| Compound | Space group | Method | Remark | Θ$_{D}$ (elastic) [K] |
|---|---|---|---|---|
| Al$_{2}$AgSrSi | Imm2, No. 44 | PBEsol | - | 394.9 |
| NiMn$_{3}$Ba$_{4}$As$_{4}$N$_{2}$ | P1, No. 1 | MACE-MPA-0 (machine-learned potential) | - | 244.3 |
| AuPtHf$_{2}$ | P2$_{1}$/m, No. 11 | PBEsol | - | 219.2 |
| manganese gallium oxide (MnGa$_{2}$O$_{4}$) | C2/m, No. 12 | PBEsol | not the ground state | 442.5 |
| MgCa$_{4}$Te$_{5}$ | Immm, No. 71 | r2SCAN | - | 258.2 |
| WV$_{3}$O$_{8}$ | Immm, No. 71 | PET-OMat-S (machine-learned potential) | - | 571.8 |
| MgBeZnTe3 | P3m1 | PBEsol | - | 224.1 |
| PdPtRhTi | P-1, No. 2 | r2SCAN | - | 404.4 |